First-principles data

Crystal & Space group & System & Method & Remark & top zone-centre optical mode [1/cm] \\
\hline
PtIn2 & Fm-3m & - & PET-OMAD-S (machine-learned potential) & without LO-TO splitting & 137 \\
tetragonal TaF₄ & #139 & (001) plane strained biaxially by -2% & r²SCAN+D3(BJ) & without LO-TO splitting & 607 \\
cubic CsLi₂Sb & #225 & - & SevenNet-l3i5 (machine-learned potential) & without LO-TO splitting & 153 \\
tetragonal MnPb₂ & #140 & +1.5% shear, axes [110] and [001] & PBEsol & without LO-TO splitting & 159 \\